Relaxed structures from a DFT study of interstitial C near the interface of Al2O3 on 4H-SiC(0001)

They can include metastable forms and reference structures, such as a clean host or a free molecule. Learned potentials proposed many of the starting structures, and made any amorphous part.

A periodic cell (Al50C76H4O81Si75, charge -1, net moment 1 μB), relaxed in r2SCAN:
286
Lattice="11.0974 0 0 -0.4268 11.0892 0 0.2194 0.2714 24.2736" pbc="T T T"
C 8.157 0.798 0.144
C 10.31 3.114 0.246
C 7.308 3.75 0.221
C 4.288 4.47 0.218
C 6.469 6.67 0.215
C 0.417 8.199 0.196
C 5.564 9.648 0.19
C 11.089 0.167 0.273
C 5.168 1.548 0.342
C 3.42 7.55 0.334
C 8.661 8.939 0.257
C 2.606 10.531 0.311
C 2.215 2.373 0.382
C 1.266 5.263 0.383
C 9.439 5.996 0.427
Si 6.473 0.286 0.808
Si 8.598 2.528 0.796
Si 4.742 6.212 0.789
Si 6.878 8.418 0.78
Si 0.837 9.938 0.781
Si 0.448 1.881 0.888
Si 5.609 3.295 0.864
Si 7.715 5.461 0.89
Si 1.674 7.033 0.879
Si 3.922 9.248 0.941
Si 8.976 10.705 0.889
Si 3.486 1.118 1.011
Si 2.627 4.089 0.999
Si 9.898 7.714 0.974
Si 10.685 4.764 1.062
C 6.455 0.317 2.736
C 8.59 2.538 2.735
C 4.727 6.254 2.722
C 6.893 8.458 2.712
C 0.894 9.964 2.72
C 3.465 1.096 2.848
C 0.485 1.837 2.785
C 5.597 3.293 2.769
C 7.721 5.49 2.786
C 1.74 6.995 2.783
C 9.868 7.728 2.835
C 3.882 9.235 2.801
C 9.002 10.684 2.778
C 2.606 4.058 2.851
C 10.704 4.767 2.894
Si 1.743 0.585 3.405
Si 9.862 1.324 3.395
Si 6.885 2.046 3.372
Si 3.903 2.823 3.443
Si 8.985 4.254 3.431
Si 6.012 5.019 3.393
Si 3.036 5.788 3.419
Si 8.149 7.224 3.399
Si 5.178 7.973 3.367
Si 2.165 8.727 3.393
Si 10.291 9.464 3.401
Si 7.3 10.18 3.383
Si 4.335 10.942 3.424
Si 0.901 3.54 3.463
Si 0.047 6.503 3.458
C 1.754 0.574 5.298
C 9.867 1.321 5.296
C 6.878 2.048 5.281
C 3.897 2.803 5.324
C 0.909 3.531 5.338
C 9 4.263 5.319
C 6.016 5.017 5.291
C 3.04 5.765 5.311
C 0.052 6.492 5.334
C 8.152 7.229 5.295
C 5.173 7.969 5.275
C 2.179 8.713 5.293
C 10.298 9.457 5.295
C 7.303 10.179 5.284
C 4.322 10.93 5.307
Si 6.457 0.323 5.916
Si 3.464 1.069 5.922
Si 0.478 1.802 5.931
Si 8.577 2.54 5.926
Si 5.61 3.29 5.92
Si 2.617 4.035 5.94
Si 10.715 4.761 5.941
Si 7.725 5.505 5.923
Si 4.748 6.25 5.924
Si 1.759 6.987 5.937
Si 9.862 7.73 5.919
Si 6.875 8.459 5.917
Si 3.893 9.2 5.916
Si 0.904 9.94 5.923
Si 9.011 10.681 5.911
C 6.451 0.316 7.799
C 3.468 1.063 7.804
C 0.486 1.794 7.814
C 8.577 2.536 7.814
C 5.616 3.288 7.807
C 2.621 4.022 7.824
C 10.721 4.753 7.82
C 7.738 5.505 7.805
C 4.752 6.242 7.811
C 1.762 6.97 7.821
C 9.866 7.725 7.796
C 6.875 8.455 7.804
C 3.893 9.194 7.811
C 0.913 9.926 7.805
C 9.012 10.677 7.798
Si 8.148 0.806 8.436
Si 5.181 1.558 8.421
Si 2.197 2.293 8.443
Si 10.29 3.019 8.432
Si 4.334 4.515 8.44
Si 9.444 6.003 8.438
Si 3.47 7.468 8.447
Si 0.476 8.199 8.436
Si 8.581 8.95 8.433
Si 2.614 10.43 8.443
Si 10.728 11.151 8.429
Si 7.318 3.794 8.454
Si 1.332 5.241 8.455
Si 6.462 6.729 8.452
Si 5.602 9.681 8.453
C 8.132 0.793 10.331
C 5.184 1.563 10.29
C 10.282 2.997 10.308
C 4.338 4.502 10.335
C 9.464 6.009 10.306
C 6.468 6.72 10.333
C 3.462 7.457 10.341
C 0.486 8.181 10.319
C 8.581 8.949 10.308
C 2.618 10.434 10.346
C 10.737 11.131 10.311
C 2.208 2.29 10.351
C 7.33 3.807 10.367
C 1.333 5.215 10.359
C 5.596 9.671 10.358
Si 3.497 1.071 10.949
Si 0.484 1.774 10.899
Si 8.569 2.515 10.893
Si 5.63 3.277 10.923
Si 2.634 4.012 10.939
Si 10.693 4.734 10.943
Si 4.768 6.236 10.945
Si 1.75 6.937 10.941
Si 9.868 7.729 10.941
Si 3.889 9.177 10.945
Si 0.915 9.893 10.94
Si 9.01 10.664 10.903
Si 6.418 0.311 10.969
Si 7.788 5.554 11.022
Si 6.883 8.437 10.995
H 0.517 1.726 12.373
H 4.735 6.21 12.435
O 10.572 4.641 12.525
O 9.103 10.726 12.536
O 6.21 0.377 12.604
O 3.648 1.144 12.626
O 8.466 2.447 12.552
O 5.62 3.179 12.592
O 2.796 3.996 12.618
O 7.982 5.724 12.641
O 1.802 6.894 12.589
O 9.774 7.882 12.59
O 6.929 8.309 12.593
O 3.789 9.263 12.594
O 0.903 9.69 12.583
Al 8.126 7.407 13.537
Al 4.278 10.834 13.473
Al 4.037 2.86 13.559
Al 2.033 8.443 13.642
Al 6.918 2.316 13.732
Al 9.383 4.026 13.668
Al 10.208 9.4 13.671
Al 9.6 0.993 13.774
Al 2.577 5.333 13.936
O 10.36 2.562 14.155
O 10.508 11.071 14.43
O 7.987 0.999 14.585
O 5.151 1.904 14.633
O 7.751 3.728 14.558
O 2.9 6.996 14.647
O 8.746 8.874 14.584
O 2.749 10.09 14.587
O 3.951 4.315 14.732
O 0.523 8.732 14.742
O 2.072 1.602 14.874
O 1.282 4.466 14.925
Al 1.126 10.975 14.879
Al 0.745 2.716 15.079
O 9.776 5.151 15.052
O 5.171 10.484 15.117
O 7.679 6.77 15.192
Al 7.954 5.084 15.709
Al 6.721 11.158 15.77
Al 0.16 5.424 15.936
Al 3.857 9.576 16.018
Al 8.254 8.351 16.199
Al 4.765 1.301 16.252
Al 4.472 4.3 16.425
Al 2.907 7.078 16.397
O 1.011 6.821 16.537
O 4.609 7.999 16.555
Al 0.421 8.544 16.573
O 0.664 10.566 16.621
O 11.038 2.268 16.658
O 6.254 4.293 16.718
O 2.371 8.767 16.838
O 7.443 9.988 16.839
O 6.425 1.334 16.892
O 3.501 11.034 17.048
O 9.795 8.468 17.12
O 4.046 2.679 17.157
O 3.248 5.443 17.185
O 8.85 4.946 17.324
O 0.355 4.606 17.546
Al 0.298 0.811 17.573
O 7.401 7.441 17.592
Al 6.904 2.902 17.7
Al 10.068 3.47 17.74
Al 5.709 7.82 17.938
Al 1.97 10.281 17.899
O 8.58 2.509 18.052
Al 1.9 4.993 18.33
Al 8.525 6.326 18.376
O 1.895 0.896 18.455
O 9.677 11.161 18.504
Al 3.284 1.989 18.615
O 0.668 8.89 18.623
Al 7.193 10.296 18.623
O 5.594 9.512 18.726
Al 9.952 8.899 19
O 2.36 3.433 19.183
C 5.142 6.51 19.238
O 10.649 2.603 19.274
O 6.184 3.367 19.337
O 2.844 9.64 19.306
Al 9.218 1.378 19.405
O 9.765 7.08 19.36
O 7.39 0.77 19.542
O 1.622 6.227 19.546
Al 2.048 8.006 19.493
O 4.595 1.073 19.567
O 8.192 9.234 19.56
Al 4.363 10.357 19.639
O 7.958 5.471 19.804
O 4.021 7.195 19.763
Al 6.262 5.076 19.987
Al 0.996 2.847 20.205
Al 6.021 1.972 20.43
Al 9.336 6.25 20.919
O 10.195 9.477 20.892
O 9.681 0.945 21.127
O 1.588 1.413 21.113
O 0.673 4.226 21.219
O 2.254 7.925 21.275
Al 1.438 5.949 21.42
Al 8.462 9.151 21.36
O 4.337 10.032 21.387
O 4.498 2.628 21.605
Al 3.933 7.191 21.563
Al -0.202 11.178 21.584
O 10.92 6.88 21.698
O 8.187 7.376 21.71
O 7.289 2.265 21.79
O 3.319 5.53 21.787
O 6.372 5.038 21.858
O 5.595 7.818 21.905
O 7.189 10.313 21.949
O 9.223 4.676 22.014
Al 3.072 1.574 22.125
O 1.038 9.964 22.118
Al 2.71 9.535 22.206
Al 8.38 0.861 22.386
Al 7.651 3.903 22.518
Al 6.785 6.721 22.538
Al -0.078 8.551 22.477
Al 5.663 9.551 22.504
Al 4.024 4.138 22.635
Al 10.831 4.235 22.748
O 9.33 9.19 23.105
O 2.989 11.174 23.102
O 11.002 0.719 23.179
O 2.649 2.914 23.194
O 1.124 5.361 23.247
O 3.535 8.215 23.182
H 5.364 1.817 23.522
H 9.717 6.309 23.613

A periodic cell (Al50C76H4O81Si75, charge -2), relaxed in r2SCAN:
286
Lattice="11.0974 0 0 -0.4268 11.0892 0 0.2194 0.2714 24.2736" pbc="T T T"
C 8.193 0.794 0.187
C 10.348 3.095 0.224
C 7.322 3.728 0.238
C 4.287 4.427 0.169
C 6.488 6.643 0.247
C 0.469 8.19 0.191
C 0.032 0.105 0.297
C 5.188 1.484 0.298
C 2.23 2.3 0.334
C 3.47 7.502 0.29
C 5.599 9.597 0.274
C 2.649 10.331 0.263
C 1.315 5.233 0.406
C 9.472 5.97 0.448
C 8.69 8.897 0.374
Si 6.5 0.244 0.819
Si 8.627 2.512 0.803
Si 5.606 3.237 0.824
Si 4.748 6.174 0.77
Si 6.896 8.383 0.844
Si 0.928 9.903 0.825
Si 3.485 0.951 0.862
Si 0.471 1.837 0.87
Si 7.739 5.434 0.904
Si 1.74 7.008 0.868
Si 9.009 10.681 0.922
Si 2.651 4.016 0.986
Si 9.946 7.684 1.008
Si 3.925 9.19 0.971
Si 10.722 4.732 1.063
C 6.473 0.281 2.75
C 8.615 2.511 2.746
C 5.608 3.245 2.745
C 4.745 6.201 2.721
C 3.476 1.026 2.772
C 0.5 1.792 2.781
C 2.627 4 2.842
C 7.742 5.453 2.8
C 1.768 6.956 2.785
C 6.914 8.41 2.762
C 3.912 9.167 2.842
C 0.901 9.912 2.761
C 9.018 10.65 2.811
C 10.731 4.727 2.898
C 9.905 7.682 2.867
Si 1.768 0.538 3.389
Si 9.88 1.289 3.402
Si 6.901 2.01 3.362
Si 3.915 2.747 3.401
Si 9.008 4.219 3.436
Si 6.024 4.97 3.382
Si 3.058 5.736 3.409
Si 8.176 7.182 3.417
Si 5.194 7.919 3.387
Si 2.19 8.684 3.409
Si 10.309 9.425 3.424
Si 7.314 10.143 3.399
Si 4.341 10.894 3.407
Si 0.922 3.491 3.455
Si 0.08 6.46 3.467
C 1.768 0.536 5.298
C 9.879 1.286 5.308
C 6.892 2.013 5.281
C 3.909 2.752 5.304
C 0.922 3.491 5.337
C 9.017 4.228 5.328
C 6.029 4.973 5.29
C 3.054 5.72 5.311
C 0.07 6.451 5.346
C 8.171 7.188 5.313
C 5.187 7.92 5.297
C 2.189 8.669 5.311
C 10.306 9.419 5.318
C 7.312 10.142 5.302
C 4.33 10.892 5.306
Si 6.463 0.288 5.913
Si 3.474 1.029 5.917
Si 0.492 1.764 5.93
Si 8.588 2.505 5.927
Si 5.617 3.248 5.91
Si 2.632 3.988 5.928
Si 10.732 4.722 5.942
Si 7.737 5.465 5.923
Si 4.761 6.204 5.925
Si 1.775 6.945 5.94
Si 9.878 7.691 5.929
Si 6.888 8.418 5.925
Si 3.904 9.16 5.915
Si 0.916 9.902 5.926
Si 9.019 10.646 5.92
C 6.453 0.282 7.803
C 3.472 1.03 7.807
C 0.492 1.761 7.819
C 8.581 2.505 7.82
C 5.618 3.252 7.804
C 2.629 3.984 7.821
C 10.729 4.719 7.826
C 7.743 5.47 7.809
C 4.76 6.203 7.818
C 1.772 6.932 7.826
C 9.875 7.691 7.808
C 6.883 8.418 7.814
C 3.897 9.159 7.816
C 0.918 9.891 7.815
C 9.015 10.646 7.808
Si 8.148 0.774 8.438
Si 5.184 1.525 8.421
Si 2.202 2.26 8.444
Si 10.295 2.987 8.433
Si 4.337 4.477 8.441
Si 9.45 5.969 8.439
Si 3.476 7.43 8.445
Si 0.486 8.161 8.442
Si 8.587 8.918 8.439
Si 2.619 10.399 8.444
Si 10.732 11.118 8.431
Si 7.317 3.762 8.453
Si 1.343 5.206 8.454
Si 6.469 6.692 8.457
Si 5.605 9.644 8.452
C 8.122 0.77 10.335
C 5.18 1.537 10.294
C 10.281 2.975 10.315
C 4.335 4.47 10.339
C 9.464 5.983 10.308
C 6.473 6.687 10.345
C 3.463 7.418 10.34
C 0.493 8.144 10.332
C 8.58 8.924 10.316
C 10.733 11.103 10.314
C 2.205 2.265 10.36
C 7.321 3.784 10.369
C 1.339 5.186 10.36
C 5.589 9.632 10.354
C 2.615 10.408 10.35
Si 0.48 1.747 10.898
Si 8.56 2.497 10.887
Si 5.623 3.248 10.93
Si 10.701 4.715 10.939
Si 4.771 6.202 10.945
Si 9.867 7.705 10.948
Si 3.878 9.136 10.931
Si 0.909 9.864 10.938
Si 9.002 10.644 10.907
Si 6.405 0.272 10.967
Si 3.494 1.051 10.952
Si 2.634 3.987 10.956
Si 7.796 5.527 11.03
Si 1.759 6.9 10.958
Si 6.881 8.407 10.996
H 0.502 1.701 12.374
H 4.731 6.179 12.438
O 8.452 2.473 12.541
O 10.601 4.674 12.523
O 9.079 10.737 12.538
O 6.152 0.289 12.585
O 3.634 1.131 12.636
O 5.598 3.167 12.605
O 2.788 4.002 12.635
O 1.845 6.85 12.619
O 9.768 7.869 12.593
O 6.918 8.273 12.594
O 3.729 9.199 12.581
O 0.879 9.66 12.576
O 8.022 5.693 12.661
Al 4.205 10.771 13.419
Al 3.985 2.859 13.614
Al 8.129 7.42 13.558
Al 9.609 1.064 13.718
Al 6.922 2.425 13.743
Al 9.366 4.146 13.66
Al 2.025 8.475 13.654
Al 10.215 9.4 13.685
Al 2.591 5.439 13.919
O 10.344 2.643 14.127
O 10.539 11.127 14.363
O 7.97 1.071 14.515
O 2.685 10.157 14.537
O 7.75 3.805 14.557
O 8.738 8.871 14.575
O 5.189 1.966 14.695
O 3.937 4.373 14.743
O 2.95 7.104 14.688
O 0.493 8.657 14.733
O 2.081 1.781 14.802
Al 1.151 11.145 14.836
O 1.272 4.62 14.919
Al 0.729 2.888 15.035
O 5.119 10.382 14.977
O 9.762 5.255 15.058
O 7.58 6.819 15.23
Al 6.647 11.096 15.5
Al 7.883 5.137 15.737
Al 0.149 5.563 15.947
Al 3.86 9.61 16.026
Al 8.137 8.372 16.199
Al 4.774 1.393 16.308
Al 4.468 4.392 16.432
Al 2.96 7.185 16.456
O 11.039 2.504 16.621
O 1.12 6.868 16.628
Al 0.473 8.586 16.551
O 7.311 9.979 16.602
O 0.631 10.698 16.551
O 6.255 4.311 16.7
O 4.59 8.037 16.785
O 2.364 8.907 16.802
O 6.446 1.173 16.933
O 3.484 11.116 16.929
O 9.79 8.316 16.996
O 4.135 2.783 17.213
O 3.318 5.56 17.233
O 8.783 5.1 17.311
Al 0.309 1.011 17.464
O 0.277 4.811 17.594
Al 6.843 2.895 17.715
Al 9.962 3.66 17.693
O 7.25 7.553 17.786
Al 1.968 10.515 17.807
O 8.529 2.588 17.857
O 1.909 1.178 18.235
Al 1.844 5.32 18.315
Al 5.505 7.931 18.346
Al 6.868 10.762 18.251
Al 8.481 6.429 18.409
O 10.195 0.447 18.52
O 0.641 8.955 18.52
Al 3.255 2.207 18.668
O 5.468 9.762 18.725
Al 10.016 8.79 18.782
O 2.287 3.693 19.093
C 8.266 9.63 19.084
O 10.36 3.025 19.328
O 6.134 3.454 19.332
Al 9.171 1.579 19.411
O 9.745 7.144 19.411
O 2.51 10.149 19.414
O 7.308 1.052 19.499
O 5.452 6.402 19.511
O 4.52 1.163 19.565
O 1.736 6.537 19.628
Al 1.97 8.423 19.735
O 8.098 5.436 19.818
O 3.813 8.2 19.78
Al 4.176 10.309 19.832
Al 0.823 3.209 20.021
Al 6.442 5.055 20.016
O 7.722 9.217 20.165
Al 5.927 2.032 20.442
O 1.276 1.798 20.885
Al 4.423 7.029 20.916
Al 9.377 6.216 20.968
O 9.633 1.07 21.134
O 0.682 4.473 21.172
O 10.371 9.626 21.172
Al 1.503 6.097 21.447
Al 0.286 0.319 21.525
O 4.354 2.722 21.501
O 3.424 5.674 21.603
O 1.726 8.44 21.554
O 4.369 10.299 21.625
Al 8.593 9.151 21.714
Al 2.804 1.63 21.824
O 7.207 2.303 21.834
O 6.43 5.087 21.84
O 10.901 6.821 21.766
O 8.292 7.319 21.844
O 5.723 7.873 21.826
O 9.246 4.635 22.044
O 1.789 11.061 21.992
O 7.287 10.347 22.218
Al 8.378 0.92 22.426
Al 0.073 8.466 22.466
Al 7.664 3.907 22.551
Al 3.905 4.178 22.573
Al 6.827 6.749 22.587
Al 5.687 9.559 22.581
Al 2.804 9.733 22.606
Al 10.891 4.296 22.732
O 2.588 2.845 23.136
O 11.007 0.563 23.194
O 1.271 5.344 23.245
O 3.656 8.207 23.165
O 9.411 9.071 23.275
H 5.408 1.742 23.476
H 9.734 6.306 23.635

A periodic cell (Al50C76H4O81Si75, charge +1, net moment 1 μB), relaxed in r2SCAN:
286
Lattice="11.0974 0 0 -0.4268 11.0892 0 0.2194 0.2714 24.2736" pbc="T T T"
C 8.16 0.8 0.135
C 0.025 0.119 0.249
C 10.308 3.105 0.227
C 7.311 3.754 0.221
C 4.291 4.463 0.211
C 6.487 6.676 0.224
C 0.433 8.19 0.181
C 8.699 8.946 0.244
C 5.568 9.649 0.192
C 5.167 1.546 0.337
C 2.613 10.521 0.316
C 2.206 2.352 0.381
C 1.27 5.255 0.373
C 9.446 5.998 0.422
C 3.432 7.541 0.352
Si 6.467 0.288 0.819
Si 8.593 2.536 0.804
Si 4.754 6.205 0.803
Si 6.872 8.426 0.801
Si 0.868 9.901 0.82
Si 0.437 1.904 0.908
Si 5.612 3.291 0.868
Si 7.725 5.462 0.905
Si 1.687 7.02 0.889
Si 8.945 10.728 0.921
Si 3.489 1.109 1.019
Si 2.628 4.082 1.001
Si 9.92 7.708 0.985
Si 3.93 9.241 0.957
Si 10.691 4.764 1.06
C 6.458 0.315 2.736
C 8.591 2.534 2.731
C 4.733 6.247 2.723
C 6.9 8.458 2.715
C 0.901 9.951 2.731
C 3.467 1.089 2.848
C 0.48 1.821 2.781
C 5.599 3.288 2.766
C 2.607 4.049 2.846
C 7.726 5.486 2.789
C 1.742 6.987 2.783
C 9.875 7.723 2.834
C 3.887 9.23 2.807
C 9.007 10.683 2.778
C 10.706 4.758 2.886
Si 1.75 0.575 3.416
Si 9.857 1.327 3.411
Si 6.884 2.045 3.38
Si 3.907 2.816 3.449
Si 8.987 4.25 3.439
Si 6.017 5.012 3.402
Si 3.041 5.779 3.425
Si 8.155 7.217 3.408
Si 5.18 7.965 3.378
Si 2.174 8.714 3.409
Si 10.297 9.453 3.413
Si 7.295 10.178 3.397
Si 4.337 10.937 3.435
Si 0.904 3.537 3.467
Si 0.052 6.494 3.466
C 1.755 0.567 5.299
C 9.867 1.315 5.298
C 6.879 2.042 5.281
C 3.899 2.796 5.322
C 0.91 3.522 5.334
C 9.002 4.257 5.319
C 6.018 5.011 5.292
C 3.042 5.757 5.31
C 0.053 6.484 5.333
C 8.155 7.223 5.295
C 5.175 7.962 5.276
C 2.181 8.705 5.297
C 10.298 9.452 5.296
C 7.304 10.174 5.285
C 4.324 10.924 5.31
Si 6.457 0.319 5.924
Si 3.465 1.064 5.929
Si 0.479 1.796 5.938
Si 8.576 2.535 5.934
Si 5.611 3.284 5.927
Si 2.619 4.027 5.944
Si 10.715 4.754 5.945
Si 7.726 5.499 5.928
Si 4.749 6.242 5.929
Si 1.76 6.979 5.943
Si 9.863 7.722 5.926
Si 6.876 8.452 5.924
Si 3.894 9.194 5.924
Si 0.906 9.933 5.931
Si 9.011 10.676 5.92
C 6.451 0.309 7.801
C 3.467 1.057 7.805
C 0.485 1.788 7.814
C 8.576 2.53 7.815
C 5.615 3.281 7.807
C 2.62 4.014 7.821
C 10.72 4.746 7.819
C 7.738 5.499 7.804
C 4.752 6.235 7.811
C 1.762 6.962 7.82
C 9.866 7.718 7.796
C 6.874 8.448 7.804
C 3.892 9.187 7.812
C 0.912 9.919 7.806
C 9.011 10.671 7.799
Si 8.146 0.8 8.44
Si 5.18 1.552 8.424
Si 2.196 2.286 8.445
Si 10.289 3.012 8.435
Si 4.332 4.508 8.441
Si 9.444 5.996 8.439
Si 3.469 7.46 8.449
Si 0.476 8.191 8.438
Si 8.58 8.943 8.435
Si 2.614 10.425 8.447
Si 10.727 11.145 8.431
Si 7.317 3.788 8.456
Si 1.332 5.233 8.453
Si 6.461 6.721 8.455
Si 5.6 9.674 8.457
C 8.127 0.789 10.333
C 5.182 1.558 10.292
C 10.279 2.992 10.31
C 4.335 4.495 10.332
C 9.463 6.002 10.306
C 6.468 6.711 10.336
C 3.459 7.448 10.34
C 0.485 8.173 10.32
C 8.577 8.944 10.307
C 2.615 10.429 10.348
C 10.733 11.126 10.309
C 2.204 2.283 10.351
C 7.329 3.801 10.365
C 1.331 5.206 10.351
C 5.591 9.662 10.358
Si 3.494 1.069 10.95
Si 0.48 1.768 10.9
Si 8.566 2.51 10.894
Si 5.629 3.273 10.917
Si 2.631 4.006 10.934
Si 10.695 4.729 10.94
Si 4.766 6.227 10.946
Si 1.748 6.925 10.935
Si 9.864 7.723 10.937
Si 3.883 9.166 10.942
Si 0.91 9.888 10.934
Si 9.005 10.659 10.899
Si 6.413 0.302 10.97
Si 7.788 5.545 11.023
Si 6.878 8.429 10.992
H 0.509 1.719 12.376
H 4.73 6.201 12.437
O 10.589 4.643 12.524
O 9.097 10.729 12.533
O 6.194 0.356 12.604
O 3.645 1.147 12.633
O 8.464 2.452 12.556
O 5.622 3.186 12.586
O 2.786 3.996 12.613
O 7.997 5.706 12.647
O 1.802 6.87 12.586
O 9.764 7.881 12.585
O 6.917 8.297 12.591
O 3.767 9.247 12.595
O 0.89 9.687 12.578
Al 4.254 10.823 13.442
Al 8.126 7.408 13.521
Al 4.04 2.883 13.552
Al 2.004 8.439 13.625
Al 10.19 9.416 13.645
Al 6.911 2.343 13.739
Al 9.375 4.049 13.65
Al 9.59 1.016 13.756
Al 2.552 5.357 13.905
O 10.347 2.583 14.163
O 10.5 11.087 14.418
O 7.978 1.011 14.582
O 5.169 1.967 14.65
O 7.749 3.741 14.571
O 8.727 8.895 14.565
O 2.713 10.101 14.576
O 3.936 4.346 14.718
O 2.864 7.011 14.653
O 0.486 8.705 14.717
O 2.071 1.627 14.884
O 1.279 4.484 14.938
Al 1.114 11.014 14.856
O 9.77 5.182 15.041
Al 0.737 2.736 15.072
O 5.119 10.532 15.121
O 7.669 6.788 15.192
Al 7.969 5.102 15.695
Al 6.704 11.158 15.742
Al 0.149 5.434 15.936
Al 3.802 9.595 15.993
Al 4.761 1.286 16.227
Al 8.243 8.356 16.163
Al 4.467 4.287 16.392
Al 2.87 7.087 16.394
O 4.573 8.021 16.523
Al 0.392 8.558 16.518
O 0.989 6.827 16.573
O 0.645 10.58 16.602
O 11.029 2.276 16.663
O 6.239 4.304 16.744
O 2.326 8.778 16.823
O 7.39 9.971 16.828
O 6.417 1.312 16.902
O 4.043 2.672 17.144
O 9.772 8.484 17.099
O 3.479 11.037 17.064
O 3.294 5.468 17.218
O 8.861 4.953 17.317
Al 0.283 0.811 17.562
O 0.351 4.614 17.564
O 7.402 7.441 17.591
Al 6.899 2.886 17.669
Al 10.064 3.468 17.737
Al 5.72 7.869 17.83
Al 1.948 10.283 17.882
O 8.571 2.508 18.062
Al 1.907 5.004 18.312
Al 8.581 6.357 18.342
O 1.874 0.888 18.471
O 9.669 11.14 18.518
Al 3.272 1.978 18.584
O 0.588 8.992 18.638
Al 7.139 10.318 18.603
O 5.564 9.488 18.723
Al 9.882 8.995 18.95
O 2.364 3.436 19.173
C 5.244 6.505 19.217
O 10.64 2.589 19.278
O 6.192 3.341 19.334
O 9.778 7.151 19.349
O 2.83 9.564 19.277
Al 9.209 1.38 19.414
O 1.707 6.278 19.526
O 8.138 9.256 19.545
O 7.372 0.769 19.559
O 4.568 1.053 19.57
Al 1.816 8.088 19.551
Al 4.322 10.337 19.624
O 8.033 5.492 19.786
O 4.303 7.07 19.858
Al 6.391 4.992 19.986
Al 0.998 2.847 20.186
Al 6.007 1.944 20.424
Al 9.373 6.286 20.899
O 10.146 9.511 20.897
O 1.556 1.413 21.129
O 9.682 0.957 21.159
O 0.682 4.241 21.194
O 2.348 7.896 21.247
Al 8.43 9.171 21.331
Al 1.474 5.933 21.417
O 4.334 10.017 21.379
Al -0.199 11.156 21.526
O 4.489 2.604 21.61
O 10.974 6.916 21.655
Al 3.956 7.149 21.669
O 8.215 7.399 21.707
O 7.282 2.281 21.787
O 6.419 5.058 21.831
O 3.327 5.492 21.79
O 5.616 7.813 21.931
O 7.174 10.322 21.948
O 9.24 4.705 22.013
O 1.058 9.913 22.001
Al 3.063 1.551 22.119
Al 2.728 9.512 22.202
Al 8.34 0.873 22.373
Al 7.675 3.912 22.527
Al -0.083 8.56 22.476
Al 5.66 9.556 22.51
Al 6.827 6.728 22.554
Al 4.012 4.096 22.651
Al 10.84 4.242 22.732
O 9.321 9.213 23.123
O 2.958 11.144 23.102
O 11.073 0.61 23.203
O 2.631 2.888 23.197
O 1.126 5.366 23.235
O 3.534 8.189 23.198
H 5.365 1.809 23.518
H 9.714 6.309 23.608
